Simulation summary

* ε-Cu₃Sn(100) (No. 59), t_film = 4.3 Å: PET-OMAD-S (machine-learned potential) surface energy per unit area 1.0 J/m²
* In₃Al₂GaP₃As₃(010) (No. 8), t_film = 6.1 Å: revPBE (remark: doubtful: it includes the strain energy of another functional's geometry) surface energy per unit area 0.6 J/m²
* SnGeO₄(010) (No. 65), t_film = 9.8 Å: PBE (remark: doubtful: it includes the strain energy of another functional's geometry) surface energy per unit area 1.0 J/m²
* GaAlSb₂(112̄0) (No. 160), t_film = 6.6 Å: PBE surface energy per unit area 0.5 J/m²
* In₂Ga₃PAs₄(112̄0) (No. 160), t_film = 6.1 Å: PBEsol surface energy per unit area 0.7 J/m²
* TiGeSi(100) (No. 43), t_film = 6.2 Å: PBEsol (remark: doubtful: it includes the strain energy of another functional's geometry) surface energy per unit area 2.1 J/m²
* Nb₃V(100) (No. 51), t_film = 6.4 Å: PBE (remark: doubtful: it includes the strain energy of another functional's geometry) surface energy per unit area 2.5 J/m²
* TiCrN₂(110) (No. 123), t_film = 4.2 Å: r2SCAN (remark: doubtful: it includes the strain energy of another functional's geometry) surface energy per unit area 1.5 J/m²
* Ti₂NbAl₃(101̄0) (No. 164), t_film = 11.7 Å: MACE-MPA-0 (machine-learned potential) surface energy per unit area 1.7 J/m²
* chalcostibite copper antimony disulfide(010), t_film = 5.7 Å: PBE surface energy per unit area 0.3 J/m²
* 3R-calcium disilicide(101̄1), t_film = 6.5 Å: PBEsol surface energy per unit area 1.0 J/m²
* chalcopyrite AgGaSe2 (I-42d), (110) surface, 4.3 Å film: PBEsol surface energy per unit area 0.3 J/m²
* MoGe(101̄0) (No. 191), t_film = 15.6 Å: LDA (remark: doubtful: it includes the strain energy of another functional's geometry) surface energy per unit area 2.1 J/m²
* In₂AlNSb₂(100) (No. 119), t_film = 8.2 Å: PBEsol surface energy per unit area 0.4 J/m²
* Cr₂C (dichromium carbide) (No. 164), (101̄0) face, t_film = 12.1 Å: SevenNet-l3i5 (machine-learned potential) surface energy per unit area 2.9 J/m²
* Si₂CGe(112̄0) (No. 156), t_film = 6.8 Å: PET-OMAD-S (machine-learned potential) surface energy per unit area 0.6 J/m²